## rock salt GaN with Ca on 8.33% of the cation sites and Hf on 8.33% of the cation sites, stress-free, one quasi-random Ga40Ca4Hf4N48 cell
LDA results
remark: the same calculation in r2SCAN+rVV10 missed its lab check
ΔE relative to wurtzite: 571.5 meV per formula unit

## reaction CH3C(CH2)C(CH2)(CH3)O* → dmbd* + O* on Ru(0001), dmbd: 2,3-dimethylbutadiene
rev-vdW-DF2 results
remark: not checked against measurements
Δ$_r$E for separately adsorbed species: -1.33 eV

## single Mn atom adsorbed on the bare Ta-terminated θ-TaN(0001) surface
transition-state theory on r2SCAN+rVV10 with rev-vdW-DF2's prefactor results
remark: this method missed its lab check on barriers; the program warned about an electronic state; the slab's magnetism may be an artefact; only a scale, as the barrier is under 3 kT
site-to-site jump frequency per path along the easiest direction at 250 °C: 3.8e+10 s⁻¹
site-to-site jump frequency per path along the easiest direction at 400 °C: 7.1e+10 s⁻¹

## two-atom system of uncharged Mg and Te in free space, CM-frame energies, classical scattering off the repulsive wall of the lowest electronic state found
scalar-relativistic MP2 results
remark: not checked against measurements
transport cross section at 100 eV: 3.82 Å²
transport cross section at 300 eV: 2.29 Å²
transport cross section at 1000 eV: 1.16 Å²

## reactant complex of the gas-phase reaction HfCpCl3 + Si(OH)3(Si(OH)3) → Hf(Si(OH)3)CpCl2 + SiCl(OH)3, singlet; second reactant: a molecular model of an oxygen vacancy, which is an Si-Si bond; surface modeled: silica
ωB97X-D3(BJ) results
Hf-Cl bond length (bond that breaks during the reaction): 2.53 angstrom
Hf–Cl Mayer BO (bond cleaved in the reaction): 0.70
scissile Si–Si bond distance: 2.31 angstrom
Si–Si Mayer bond order (breaking bond): 0.89
Hf-Si bond distance (bond that forms during the reaction): 3.53 angstrom
MBO of the Hf–Si bond that forms in the reaction: 0.00

## CaF2 [Fm-3m], N on F's site
HSE06 results
zero-phonon transition energy for hole capture by the q = -1 defect: 5.73 eV
d$_{FC}$ (hole capture, initial charge state -1): 1.70 eV
⟨ħω⟩ (h⁺ capture, initial q = -1): 44 meV
lower limit of the Huang-Rhys parameter for hole capture at q = -1: 38.5
classical barrier for nonradiative hole capture in charge state -1: 2.38 eV
peak emission energy E$_{em}$ for hole capture at charge -1 (if radiative): 4.03 eV

## reaction Rh(acac)(cod)* → Rh(acac)* + cod* on Rh(111) precovered with 2.5 CH3 per nm², 1.57 nm² cell, acac: acetylacetonate, cod: 1,5-cyclooctadiene
optB88-vdW//rev-vdW-DF2 results
remark: the same calculation in rev-vdW-DF2 missed its lab check on clean surfaces' barriers; the search may have missed a lower arrangement of the layer; the clean surface's value is doubtful; DFT didn't follow the whole path
transition-state energy relative to that on the clean surface, both referenced to the gas phase: -0.46 eV

## surface reaction CH$_3$CH$_2$C(O)CHCHCHCH_ads → CH$_3$CHC(O)CHCHCHCH_ads + H_ads on single-crystal Ir(111)
rev-vdW-DF2 results
transition-state C–H bond length for the bond being broken: 1.41 angstrom
rigid-slab imaginary frequency at the first-order saddle point, given as a positive number: 552 cm-1
net QTAIM charge on the adsorbate in the transition state: -0.57 e
zero-point energy correction to the forward activation energy: -0.14 eV

## TiN (100), bare, H2 adsorbed on a full inhibitor layer of pyridine (bound by pyridine → C5H4N* + ½ H2; 4.5 per nm²), 1.78 nm² surface unit cell, gas-phase pressure of 10 Pa
transition-state theory on r2SCAN+rVV10 results
remark: this method missed its lab check on layers' densities and losses
log₁₀ of the equilibrium fractional surface coverage of the undissociated molecule at 250 °C, reactions excluded: -8.9

## gas-phase dissociation PbMe2 → PbMe + CH3
CCSD(T)//ωB97X-D3(BJ) results
remark: not checked against measurements
energy required to break the bond at T = 0 K: 1.88 eV

## NH$_3$* + F* → NH$_2$* + HF* step on the (321) surface of Mo
rev-vdW-DF2 results
remark: not checked against measurements
Δ$_r$E for separately adsorbed species: 0.83 eV

## hydroxylated α-cristobalite SiO$_2$(101) (single silanols, 4.9 OH/nm²), Al atom (in C4H10AlO4; bonded to 2 O, and to 2 O of the surface) of the adsorbed product of the step O-AlMe(OiPr)* + O3 → O-Al(OiPr)(OOOMe)* (earlier: AlMe2(OiPr) monomer binds at O-H and loses Me as CH4), coverage 0.61 × 10¹⁴ cm⁻²
r2SCAN on r2SCAN+rVV10 geometries results
remark: the product may have lower forms
ground-state Bader charge of Al: 2.48 e
final-state partial charge on Al from Bader analysis, including the charge of the core hole: 2.96 e
core-hole-induced increase in the adsorbate's Bader electron count (overestimates CT): 0.25